| Crystal | Space group | Method | Result |
|---|---|---|---|
| monoclinic Au8Sn3Bi3 | #12 | DFT (r2SCAN) | Fermi-level density of states g(E_F) in the presence of SOC 0.39 per eV per atom |
| trigonal KBiHgF6 | #163 | DFT (r2SCAN) | E(VB) − E(VB−1) 0.00 eV |
| monoclinic K2NpSbSe4 | #10 | r2SCAN+rVV10 | net magnetic moment μ 0.5 Bohr magnetons per atom |
| orthorhombic ZnBeS2 | #31 | DFT (r2SCAN) | second-order elastic constant C44 65.7 GPa; second-order elastic constant C55 63.1 GPa; second-order elastic constant C66 32.6 GPa |
| monoclinic SrPd3Ag9 | #12 | DFT (r2SCAN) | interband imaginary permittivity ε″ at 0.5 eV 61; interband imaginary permittivity ε″ at 0.75 eV 48; interband imaginary permittivity ε″ at 1 eV 31; interband imaginary permittivity ε″ at 1.25 eV 17; interband imaginary permittivity ε″ at 1.5 eV 12; interband imaginary permittivity ε″ at 2 eV 8.7 |
| orthorhombic silver antimony selenide | #62 | r2SCAN+rVV10 | Ag 4d orbital occupancy per atom 9.8; Ag 4d-band center vs. VBM (occupied states) -3.32 eV; Sb 5s orbital occupancy per atom 1.9; Sb 5s-band center vs. VBM (occupied states) -8.50 eV; Sb 5p orbital occupancy per atom 2.5; Se 4p orbital occupancy per atom 4.6 |
| orthorhombic HfZr2Ir2CuAl3 | #38 | DFT (r2SCAN) | ρλ along the worst axis 126 ×10⁻¹⁶ Ω m² |
| monoclinic Na2SrZn2O4 | #12 | DFT (r2SCAN) | m_e* 0.41 m_e |